First-principles data

[r²SCAN] hexagonal lanthanum oxide, Si incorporated on the La sublattice, net charge +1, approximate point group C3v: mean distance from Si to 4 O neighbours (for the defect's Si) = 1.656 Å, net spin moment = 0 μB